Computed values

At the r2SCAN level, Ca$_{2}$Pt$_{3}$Ga$_{4}$Si (P-4m2, tetragonal) shows an average Bader volume of Ca of 13.5 Å^3, an average Bader volume of Pt of 26.3 Å^3, an average Bader volume of Ga of 15.1 Å^3 and an average Bader volume of Si of 19.0 Å^3. At the r²SCAN shifted to the HSE06 gap with spin–orbit coupling level, AuAsAt (P-1, triclinic) shows a computed optical absorption onset relative to E$_{g}$ of 0.35 eV, a photon energy at which the direct absorption coefficient reaches 10 μm⁻¹ of 1.39 eV, an α at 589 nm (direct transitions only) of 42 per μm and an ideal PCE at 0.5 μm absorber thickness (direct transitions only) of 17.6 %.